Calculated properties

non-crystalline InGaZnO4 formed by cooling at 270 kelvin per picosecond, O atom (bonded to 1 In, 1 Ga and 2 Zn at 1.94 to 2.28 Å), pristine structure from quench run 7 by LAK on r2SCAN geometries (remark: such values missed their lab check; a learned potential made the glass) => ¹⁷O quadrupolar coupling constant C_Q 2.36 MHz